Within PBEsol, a neutral Sc monovacancy (VSc) (site 2 of 3) in orthorhombic Sc5SbBi4 (space group Immm, orthorhombic) (30-atom cell) is found to have a density of states within about 0.4 eV of the Fermi level of 0.382 states/eV per atom.
Within PBEsol, a neutral Pd-on-Y antisite (next to 6 In, 1 Pd and 7 Rh) in Y2Rh3PdIn2 (space group P3m1) (32-atom cell) is found to have a density of states within about 0.4 eV of the Fermi level of 0.678 states/eV per atom.